First-principles data

## c-indium(III) oxide, v_In–W_In pair, charge +1, spin 1/2, on the In site with 6 O at a mean 2.18 Å and the In site with 6 O at a mean 2.19 Å, about C1 symmetry, nucleus: In with 6 O at 2.13 to 2.22 Å, 4.15 Å from the atom with the most spin
HSE results
remark: this charge is never the stable one; the isotropic part lacks core polarization
principal ¹¹⁵In hyperfine value (smallest in size): -16.2 MHz
principal ¹¹⁵In hyperfine value (middle in size): -18.2 MHz
principal ¹¹⁵In hyperfine value (largest in size): -18.5 MHz

## Ge(111), with one H on each top Ge atom, etch step (*Ge)2Ge(OH)2 + H2O(g) + NH3(g) → (*Ge)Ge(OH)3 + *GeH + NH3(g) (H2O breaking the Ge-Ge back bond, with NH3 as the proton's relay; once the site has reacted with 1 H2O), 1.25 nm² cell
HSE06-D3(BJ)//r²SCAN+rVV10 with a ωB97M-V cluster correction results
remark: r2SCAN+rVV10 missed its lab check on barriers; a higher saddle may lie on the way; the saddle covers only a later part of the step
activation barrier (from the adsorbed state): 2.09 eV
transition-state energy (relative to the separated reactants): 1.19 eV